First-principles data

r2SCAN meta-GGA run on BaRh3Si2 (space group Imma) finished: mean interband ε2 from 800 to 2500 nm = 17
r2SCAN meta-GGA run on Ni5Zn2Sb (space group I4/mmm) finished: electrons per atom (filled shells, Ni 3d) = 9.0, band centre from the Fermi level (filled shells, Ni 3d) = -1.81 eV, electrons per atom (filled shells, Zn 3d) = 10, band centre from the Fermi level (filled shells, Zn 3d) = -7.46 eV, electrons per atom (filled shells, Sb 5s) = 1.6, band centre from the Fermi level (filled shells, Sb 5s) = -10.96 eV